{"compound": "slab model of the monoclinic Hf0.5Zr0.5O2 (-111) surface (P21/c, free-standing, 6 cation layers)", "system": "alternating Hf and Zr planes, bare slab, 2 Y replacing Hf plus 1 O vacancy per 44 Å² in-plane cell, dopants in the topmost cation layer", "method": "r2SCAN+rVV10", "remark": "not checked against measurements", "mean Δ bond vector, doped vs undoped, in cation layer 1 from the dopant-side face [angstrom]": 0.45, "mean Δ bond vector, doped vs undoped, in cation layer 2 from the dopant-side face [angstrom]": 0.08, "mean Δ bond vector, doped vs undoped, in cation layer 3 from the dopant-side face [angstrom]": 0.02, "mean Δ bond vector, doped vs undoped, in cation layer 4 from the dopant-side face [angstrom]": 0.01, "mean Δ bond vector, doped vs undoped, in cation layer 5 from the dopant-side face [angstrom]": 0.00, "mean Δ bond vector, doped vs undoped, in cation layer 6 from the dopant-side face [angstrom]": 0.00}
{"compound": "α-Al2O3", "space_group": "No. 167", "system": "Ga(Al)–La(Al) center, most stable geometry for each charge state", "method": "r²SCAN", "remark": "not checked against measurements", "lowest principal value of the force dipole tensor at defect charge q = -2, Fermi level at the top of the valence band (positive when it dilates the crystal) [eV]": 21.5, "intermediate principal value of the elastic dipole tensor (positive = expansive) for charge state -2, Fermi level at the VBM [eV]": 62.8, "most positive principal value of the elastic dipole tensor for charge state -2, Fermi level pinned at the VBM (positive for an expansive defect) [eV]": 73.0}
{"compound": "second intermediate in the aqueous cleavage of the W-N bond of WO2(OH)-NHWO2OH (a cluster model of the oxidised surface of a nitride of W) by H3PO4", "system": "3 further explicit waters, etchant at 1 mol/L, a path on which the metal first binds the new group; at this point: with the bond whole and a new group other than water on the metal", "method": "B3LYP-D4/C-PCM", "interatomic distance r(W-N) for the bond to the departing group [angstrom]": 2.214}
{"compound": "a 2-atom Nb cluster on Al(111)", "system": "lowest form found, unreacted with the surface", "method": "GGA-PBEsol", "remark": "the same calculation in r2SCAN+rVV10 missed its lab check", "energy per atom to break the cluster up completely into isolated adatoms on the surface [eV]": 1.21, "ΔE for detaching one adatom to infinite separation on the surface [eV]": 2.42, "formation energy per atom with respect to bulk metal [eV]": 1.98}
{"compound": "indium gallium oxide (amorphous, 1 In per 5 Ga)", "system": "Ga atom (bonded to 4 O at 1.82 to 1.86 Å), pristine structure from quench run 3", "method": "r²SCAN", "remark": "such values missed their lab check; a learned potential made the glass", "⁷¹Ga QCC (C_Q) [MHz]": -14.8, "quadrupolar asymmetry parameter η_Q": 0.64}
{"compound": "the aqueous oxidation of the Si-Si bond of SiHF-Si on an edge of a ten-atom cage cut from silicon and capped with H, as on a (100) face (a cluster model of silicon) by H2O2 with HF", "system": "3 further explicit waters, etchant at 1 mol/L, its parts already together, multistep oxidation", "method": "PBE0-D3(BJ)/SMD//B3LYP-D4", "remark": "this method missed its lab check", "activation free energy at 25 °C (largest rise from the reactants or any earlier minimum) [kJ/mol]": 58.1, "log10 of the reaction rate per bond in 1/s from the Eyring equation at 25 °C with the preassociated etchant complex at 1 M": 2.6}
{"compound": "silyl-transfer reaction IrCl(CO)3 + SiHCl3 → Ir(SiCl3)(CO)3 + HCl in the gas phase", "method": "transition-state theory with Eckart tunneling on ωB97M-V//ωB97X-D3(BJ)", "remark": "not checked against measurements", "decadic logarithm of the reaction rate constant in cm³ per molecule per second at 100 °C in the high-pressure limit": -21.7, "decadic logarithm of the reaction rate constant in cm³ per molecule per second at 200 °C in the high-pressure limit": -20.4, "decadic logarithm of the reaction rate constant in cm³ per molecule per second at 300 °C in the high-pressure limit": -19.6, "decadic logarithm of the reaction rate constant in cm³ per molecule per second at 400 °C in the high-pressure limit": -19.0}
{"compound": "gas-phase oxidative addition CuCp + CH3CH2I → Cu(C2H5)CpI", "method": "ωB97X-D3(BJ)", "remark": "a species has a lower, rearranged form", "Δ_rS(298 K, 1 bar) [J/(mol K)]": -151.6, "ΔZPE_rxn [kJ/mol]": 4.0}
{"compound": "CH3NCH2 adsorbed on the Al-terminated Al3Ta(110) surface pre-covered by 8.6 O nm⁻²", "system": "lateral cell area: 1.4 nm²", "method": "r2SCAN+rVV10//rev-vdW-DF2", "remark": "the same calculation in rev-vdW-DF2 missed its lab check on clean surfaces; the surface itself rearranges; the layer has a lower arrangement that the search missed; the search may have missed a lower arrangement of the layer", "binding energy to the surface (negative if bound) [eV]": -2.19}
{"compound": "β-Si3N4(0001) with 6.0 OH and 6.0 NH per nm²", "system": "etch step (*N)2(*NH)SiF + HF(g) + HF(g) → (*N)(*NH)SiF2 + *NH + HF(g) (HF breaking the Si-N back bond (to *N), with a second HF as the proton's relay), 1.50 nm² cell", "method": "HSE06-D3(BJ)//r2SCAN+rVV10 with a ωB97M-V cluster correction", "remark": "not checked against measurements; the surface is metastable, as it has a lower form", "pre-reaction coadsorption energy of the two molecules (negative values indicate binding) [eV]": -1.00}
{"compound": "AlN", "system": "Ti(Al)–Zn(Al) center, charge +1, spin 1/2, about Cs symmetry, nucleus: N with 4 Al at 1.89 to 1.90 Å, 2.93 Å from the atom with the most spin, mean of 2 alike", "method": "DD-PBE0 on HSE06 geometries", "a_iso(¹⁴N) [MHz]": 2.38, "axial part b of the ¹⁴N hyperfine interaction (A∥ = a_iso + 2b) [MHz]": 2.49, "¹⁴N nuclear quadrupole coupling constant [MHz]": 0.29, "spin-up minus spin-down electron count in the atom's Voronoi cell [electrons]": 0.044}
{"compound": "IrO2", "space_group": "No. 136", "system": "N bound to the Ir vacancy, N coordination: 1 O, host O off-site", "method": "PBEsol on rescaled r2SCAN geometries", "remark": "not checked against measurements", "interstitial N–vacancy binding energy without zero-point correction (positive = attractive) [eV]": 2.66, "vacancy trap binding energy for the nitrogen interstitial (attraction positive, r2SCAN ZPVE included) [eV]": 2.64}